Simulation summary

At the DFT-PBEsol level, randomly distributed Ag_Ru substitutional defects in hexagonal Ru (space group #194) (N_defects/N_sites = 3.1/100) shows a typical Ag–Ag NN distance of 3.71 angstrom, a typical shortest Ag–Ru distance for each Ag atom of 2.68 angstrom and a typical Ru–Ru NN distance of 2.60 angstrom.

According to DFT-PBEsol, randomly distributed Ag_Co substitutional defects in cubic CoSi2 (space group #225) (17% of Co sites, equivalent to 5.8 per 100 total lattice sites) has a typical Ag–Ag NN distance of 3.78 angstrom, a typical shortest Ag–Co distance for each Ag atom of 3.78 angstrom, a typical shortest Ag–Si distance for each Ag atom of 2.47 angstrom, a typical Co–Co NN distance of 3.76 angstrom, a typical shortest Co–Si distance for each Co atom of 2.26 angstrom and a typical Si–Si NN distance of 2.57 angstrom.

At the DFT-PBEsol level, randomly distributed Ag_Ta substitutional defects in cubic Ta (space group #229) (N_defects/N_sites = 12.0/100) shows a typical Ag–Ag NN distance of 3.12 angstrom, a typical shortest Ag–Ta distance for each Ag atom of 2.83 angstrom and a typical Ta–Ta NN distance of 2.78 angstrom.